Computed values

At the r2SCAN level, an O atom (neighbours Ga at 1.84 Å (which has 4 O), Ga at 1.97 Å (5 O), In at 2.28 Å (5 O), In at 2.45 Å (6 O); 2.19 Å from the defect) at an O vacancy (charge +1; the missing O was bonded to 1 In, 1 Ga and 1 Zn; nearest metals In at 1.9 Å, Zn at 2.1 Å, Ga at 2.3 Å, In at 3.0 Å and In at 3.4 Å) in InGaZnO₄ in the amorphous phase (remark: not checked against measurements; a learned potential made the glass; it may ionize in a larger cell; this form is never the stable one in HSE06) shows an isotropic ¹⁷O hyperfine coupling of -112 MHz, a principal ¹⁷O hyperfine value (smallest in size) of -99.0 MHz, a principal ¹⁷O hyperfine value (middle in size) of -100 MHz and a principal ¹⁷O hyperfine value (largest in size) of -137 MHz. At the LAK on r2SCAN geometries level, an O atom (neighbours Zn at 1.91 Å (which has 3 O), Zn at 1.99 Å (4 O), Zn at 2.14 Å (4 O), In at 2.32 Å (6 O); 2.78 Å from the defect) at an O vacancy (charge +1; the missing O was bonded to 1 In and 2 Zn; nearest metals Zn at 1.9 Å, Zn at 1.9 Å, In at 2.3 Å, Zn at 2.8 Å and Zn at 3.1 Å) in amorphous In-Ga-Zn oxide (In:Ga:Zn = 5:1:6) (remark: not checked against measurements; a learned potential made the glass; it may ionize in a larger cell; this form is never the stable one in HSE06) shows an isotropic ¹⁷O hyperfine coupling of -44.1 MHz, a principal ¹⁷O hyperfine value (smallest in size) of -34.9 MHz, a principal ¹⁷O hyperfine value (middle in size) of -35.1 MHz and a principal ¹⁷O hyperfine value (largest in size) of -62.3 MHz. According to r2SCAN, an O atom (neighbours Ga at 1.81 Å (which has 3 O), Zn at 1.99 Å (4 O), In at 2.11 Å (6 O); 2.96 Å from the defect) at an O vacancy (charge +1; the missing O was bonded to 1 Ga and 2 Zn; nearest metals Zn at 1.8 Å, Ga at 1.9 Å, Zn at 2.3 Å, Zn at 3.5 Å and Zn at 3.6 Å) in amorphous In-Ga-Zn oxide (In:Ga:Zn = 1:1:4) (remark: not checked against measurements; a learned potential made the glass; this form is never the stable one in HSE06) has an isotropic ¹⁷O hyperfine coupling of -54.9 MHz, a principal ¹⁷O hyperfine value (smallest in size) of -37.1 MHz, a principal ¹⁷O hyperfine value (middle in size) of -37.7 MHz and a principal ¹⁷O hyperfine value (largest in size) of -89.9 MHz. According to HSE06 on r2SCAN geometries, an O atom (neighbours Ga at 1.85 Å (which has 5 O), Ga at 1.87 Å (2 O), Ga at 1.96 Å (6 O); 2.94 Å from the defect) at an O vacancy holding one H (charge 0; as H on metal; the missing O was bonded to 3 Ga; nearest metals Ga at 1.6 Å, Ga at 1.8 Å, Ga at 2.3 Å, Ga at 3.4 Å and Ga at 3.5 Å) in amorphous Ga-Zn oxide (Ga:Zn = 5:1) (remark: not checked against measurements; a learned potential made the glass; this form is never the stable one in HSE06) has an isotropic ¹⁷O hyperfine coupling of -55.3 MHz, a principal ¹⁷O hyperfine value (smallest in size) of -45.5 MHz, a principal ¹⁷O hyperfine value (middle in size) of -46.2 MHz and a principal ¹⁷O hyperfine value (largest in size) of -74.2 MHz.